When an In atom (bonded to 5 O; 3.56 Å from the defect) at an O vacancy (charge 0; the missing O was bonded to 1 In and 2 Ga; nearest metals Ga at 1.5 Å, In at 1.8 Å, Ga at 2.3 Å, Ga at 3.2 Å and Ga at 3.4 Å) in amorphous indium gallium oxide with an atomic In:Ga ratio of 1:5 is calculated with LAK on r²SCAN geometries (remark: such values missed their lab check, which had only other elements; a learned potential made the glass), the C_Q (e²qQ/h) of ¹¹⁵In is 134 MHz.

We ran HSE06 on r²SCAN geometries on an In atom (bonded to 5 O and 1 H; to 6 O without the defect; 2.04 Å from the defect) at an O vacancy holding two H (charge 0; as two H on metals; the missing O was bonded to 2 In and 1 Zn; nearest metals Zn at 2.0 Å, In at 2.2 Å, In at 2.5 Å, Zn at 2.7 Å and In at 3.5 Å) in amorphous indium zinc oxide with an atomic In:Zn ratio of 5:1 (remark: such values missed their lab check, which had only other elements; a learned potential made the glass; includes a lasting rearrangement of the glass) and found that its C_Q (e²qQ/h) of ¹¹⁵In is -131 MHz.